Q: What does r2SCAN+rVV10 give for a neutral Pb atom on Si's site in Cl-passivated Si(001)-(2×1) (2.36 nm² surface cell)?
A: The ⟨d(Pb–host)⟩ for the bonds of Pb in the top atomic layer is 2.65 Å, the mean Pb–host bond length with Pb one atomic layer below the topmost layer is 2.62 Å, the mean length of the Pb atom's bonds to the host (in the third atomic layer (between the dimer rows)) is 2.59 Å, the mean length of the Pb atom's bonds to the host (in the third atomic layer (under a dimer row)) is 2.59 Å, the mean length of the Pb atom's bonds to the host (in the fourth atomic layer (between the dimer rows)) is 2.60 Å and the mean length of the Pb atom's bonds to the host (in the fourth atomic layer (under a dimer row)) is 2.56 Å.